harmonic transition-state theory on rev-vdW-DF2 gives Cl loss from RuCl₂(CO)₃* to give RuCl(CO)₃* and Cl* on the Al-terminated (100) facet of RuAl already carrying 14.9 Al adatoms per nm² (slab cell with a surface area of 1.07 nm²) (remark: this method missed its lab check on clean surfaces' barriers; it may split as it lands; the layer is metastable; a lower path, on which other bonds change too, may exist; may be too fast, as any rise to the separated fragments isn't counted) a log10 of the forward rate coefficient in s⁻¹ at 200 °C of 5.3, a log10 of the forward rate coefficient in s⁻¹ at 300 °C of 6.6 and a log10 of the forward rate coefficient in s⁻¹ at 400 °C of 7.5.
harmonic transition-state theory on optB88-vdW//rev-vdW-DF2 gives the reaction TaHCp2* → TaH(Cp)* + (Cp)* on N-terminated ε-TaN(10-11) (remark: the same calculation in rev-vdW-DF2 missed its lab check on barriers; an adsorbate's ring lies on the surface, and has nearly left its metal) a log10 of the forward rate coefficient in s⁻¹ at 200 °C of 7.3, a log10 of the forward rate coefficient in s⁻¹ at 300 °C of 8.3 and a log10 of the forward rate coefficient in s⁻¹ at 400 °C of 9.0.
harmonic transition-state theory on rev-vdW-DF2 predicts that the dissociation of SiClF* into SiF* and Cl* on the Si-terminated HfSi(210) surface (lattice parameters b < c < a) (remark: this method missed its lab check on barriers) has a log10 of the forward rate coefficient in s⁻¹ at 200 °C of 10.8, a log10 of the forward rate coefficient in s⁻¹ at 300 °C of 11.2, a log10 of the forward rate coefficient in s⁻¹ at 400 °C of 11.4 and a lg(k_rev/s⁻¹) at 300 °C, site-normalised, unit coverages of 10.3.
harmonic transition-state theory on RPBE//rev-vdW-DF2 gives N₂O* → NO* + N* on ethylbenzene-precovered Mo(110) (1.7 molecules/nm²) (1.75 nm² cell, PhEt: ethylbenzene) (remark: it may split as it lands; the search may have missed a lower arrangement of the layer) a log10 of the forward rate coefficient in s⁻¹ at 200 °C of 9.2, a log10 of the forward rate coefficient in s⁻¹ at 300 °C of 9.9 and a log10 of the forward rate coefficient in s⁻¹ at 400 °C of 10.4.
harmonic transition-state theory on RPBE//rev-vdW-DF2 gives the elementary step MoF₆(ads) + SiCl₃(ads) → MoF₅(ads) + SiCl₃F(ads) on Mo/Si-terminated tetragonal MoSi₂(110) (remark: DFT didn't follow the whole path) a lg(k_f/s⁻¹) at 200 °C, site-normalised, unit coverages of 4.9, a lg(k_f/s⁻¹) at 300 °C, site-normalised, unit coverages of 6.2, a lg(k_f/s⁻¹) at 400 °C, site-normalised, unit coverages of 7.2 and a lg(k_rev/s⁻¹) at 300 °C, site-normalised, unit coverages of -6.2.
harmonic transition-state theory on RPBE//rev-vdW-DF2 predicts that Si₃H₈* ⟶ SiH₃SiH₂* + SiH₃* on Co/Si-terminated CoSi(100) with a PF₃ areal density of 4.3 per nm² (slab cell with a surface area of 1.17 nm²) (remark: only an estimate, as no saddle converged) has a log10 of the forward rate coefficient in s⁻¹ at 200 °C of -4.8, a log10 of the forward rate coefficient in s⁻¹ at 300 °C of -1.7, a log10 of the forward rate coefficient in s⁻¹ at 400 °C of 0.4, a lg(k_rev/s⁻¹) at 300 °C, site-normalised, unit coverages of 1.9 and a log10 γ (reaction probability per gas-phase collision with the surface, no blocking by the layer, 300 °C) of -20.6.
harmonic transition-state theory on optB88-vdW//rev-vdW-DF2 predicts that the reaction RuO(cymene)* → RuO* + cymene* on Ru(10-11) (cymene: p-cymene) (remark: the same calculation in rev-vdW-DF2 missed its lab check on barriers; an adsorbate's ring lies on the surface, and has nearly left its metal; the barrier may be far too high, as the path may not begin at the reactant's lowest pose) has a log10 of the forward rate coefficient in s⁻¹ at 200 °C of 5.3, a log10 of the forward rate coefficient in s⁻¹ at 300 °C of 6.7 and a log10 of the forward rate coefficient in s⁻¹ at 400 °C of 7.7.
harmonic transition-state theory on r²SCAN+rVV10//rev-vdW-DF2 predicts that O transfer from adsorbed HCHO to the surface, leaving adsorbed CH₂, on Ir(111) already bearing 1.9 MeCp ligands per square nanometer (slab cell with a surface area of 1.61 nm²) (remark: the same calculation in rev-vdW-DF2 missed its lab check on clean surfaces' barriers) has a log10 of the forward rate coefficient in s⁻¹ at 200 °C of 2.6, a log10 of the forward rate coefficient in s⁻¹ at 300 °C of 4.5 and a log10 of the forward rate coefficient in s⁻¹ at 400 °C of 5.7.